DFT results

a HfTe₃(101̄)/HfGeTe₄(010) stack was studied in r2SCAN+rVV10, where its shortest distance across the interface equals 3.11 Å and its interface dipole (ID) equals 0.23 eV.
Within r2SCAN+rVV10, an InTe(111)/InS(100) stack (remark: this method failed a lab check: work of separation) is found to have an ideal work of separation of 0.48 J m-2.
Within DFT-r2SCAN, V₃Si/Si(111), with segregated Te is found to have an interfacial energy γ of 0.98 J m-2.
an InSb(110)/BaSrTi₂O₆(100) [perovskite (110)] stack was studied in r2SCAN+rVV10, where its ideal work of separation equals 0.62 J m-2, its shortest distance across the interface equals 2.17 Å and its interface dipole (ID) equals 0.77 eV.